Calculations on Zr$_{6}$B$_{3}$N$_{2}$ in C2/m, #12 with PBEsol yield a density of states within about 0.4 eV of the Fermi level of 0.454 states/eV per atom.
Calculations on Zr2NiSi2 in Immm with LDA (remark: doubtful: it includes the strain energy of another functional's geometry) yield a formation energy of -0.96 eV/atom.
Calculations on Sn3Se4Te2 in P-6m2 with r2SCAN+D3(BJ) yield a volume of 28.5 Å³/atom.
With PET-OMat-S (machine-learned potential), we obtain for T′-La2CuO4 in I4/mmm (+3.6% shear strain between [001] and [110]) an energy relative to the unstrained cell of 2.262 meV/atom and a shear stress of 1.364 GPa.
Calculations on In4GaSb2As3 in Cm with LDA (remark: doubtful: it includes the strain energy of another functional's geometry) yield a formation energy of -0.18 eV/atom.
Calculations on HgCu$_{2}$SiSSe$_{3}$ in Cm, #8 with HSE06 yield an onset of strong absorption (10 per μm) of 2.158 eV, a reflectance at 589 nm of 28.21 %, a refractive index at 589 nm of 3.200, an extinction coefficient at 589 nm of 0.434, a refractive index at 193 nm of 2.216 and an extinction coefficient at 193 nm of 1.478.
Calculations on Pt$_{3}$PdLa$_{4}$Si$_{4}$ in P1, #1 (ordered variant in C2) with r²SCAN yield a volume of 22.3 Å³/atom.
With MS2, we obtain for Ga$_{2}$Se$_{2}$Te in I4$_{1}$md, #109 (biaxially strained by +1% in the (100) plane) (remark: doubtful) a mean electron effective mass of 0.42 m_e.